Computed values

| Crystal | Symmetry | System | Method | Density of states within about 0.2 eV of the Fermi level [states/eV per atom] |
|---|---|---|---|---|
| HfWO4 | Cmmm | (100) surface, 13.5 Å film | DFT (PBEsol) | 0.363 |